Simulation summary

compound & symmetry & functional & G [GPa] & Young's modulus [GPa] & Poisson coefficient & volumetric mass density [g/cm3] & inverse volume compressibility [GPa] & universal elastic anisotropy index & experiment \\
\hline
Ni$_{2}$AgF$_{6}$ & P-1, #2 & r²SCAN+U & 21.8 & 58.5 & 0.34 & 4.95 & 50.9 & 1.5 & - \\
Hf$_{2}$CuLaN$_{4}$ & Cmcm, #63 & DFT-r2SCAN & 120 & 302 & 0.25 & 10.1 & 204 & 0.22 & - \\
Pt$_{3}$Ru$_{4}$ & I4/mmm, #139 & DFT-r2SCAN & 159 & 406 & 0.28 & 16.5 & 302 & 0.28 & - \\
In$_{8}$Pd$_{6}$Mg & R-3, #148 & DFT-r2SCAN & 43.4 & 114 & 0.32 & 8.86 & 102 & 0.19 & - \\
Ru$_{3}$Co$_{3}$Nb$_{2}$ & Pmmm, #47 & DFT-r2SCAN & 116 & 295 & 0.27 & 10.2 & 218 & 0.77 & - \\
Zn$_{4}$AuBa$_{5}$ & P4/mmm, #123 & DFT-r2SCAN & 15.2 & 37.9 & 0.24 & 5.67 & 24.8 & 0.02 & - \\
Ti2Pd2InBi & I-42d & DFT-r2SCAN & 42.8 & 115 & 0.34 & 8.63 & 118 & 0.16 & - \\
Mg5Pt4Cu & P4/mmm & DFT-r2SCAN & 57.5 & 149 & 0.29 & 10.4 & 119 & 1.5 & - \\
TiCrP & P-62m & DFT-r2SCAN & 133 & 329 & 0.24 & 5.72 & 207 & 0.10 & - \\
AlGaNi$_{2}$Co$_{2}$Ti$_{2}$ & P-4m2, #115 & DFT-r2SCAN & 104 & 261 & 0.25 & 7.09 & 177 & 0.59 & - \\
V$_{2}$ScYO$_{8}$ & I-4m2, #119 & DFT-r2SCAN & 54.1 & 145 & 0.34 & 4.02 & 147 & 1.6 & - \\
ZnAu$_{7}$Ca$_{2}$ & P-4m2, #115 & DFT-r2SCAN & 9.7 & 28.1 & 0.45 & 12.2 & 90.6 & 9.1 & - \\
LaBa$_{2}$AsO$_{6}$ & Fm-3m, #225 & DFT-r2SCAN & 65.1 & 169 & 0.30 & 6.52 & 140 & 0.37 & - \\
HfOsSi & P-62m & DFT-r2SCAN & 128 & 325 & 0.27 & 14.1 & 235 & 0.23 & - \\
silver bismuth selenide & P-3m1, #164 & r²SCAN+rVV10 & 18.5 & 50.7 & 0.37 & 7.96 & 65.2 & 0.76 & AgBiSe2 (room-temperature phase, hexagonal, P-3m1): density 7.94 g/cm³ (298 K, X-ray) \\
PdNiSc$_{2}$ & P4/mmm, #123 & DFT-r2SCAN & 43.9 & 117 & 0.34 & 6.33 & 119 & 0.04 & - \\